DFT results

## HfTa2Mo3C6 (P4/mmm)
HISS results
computed bandgap energy: 0.0 eV

## Fe3N2 (I4/mmm)
HSE06 results
remark: not the ground state
computed bandgap energy: 0.0 eV